Computed values

Within r2SCAN+U+rVV10, orthorhombic VOBr2 in Immm, no. 71 is found to have a Curie–Weiss temperature of 61 K.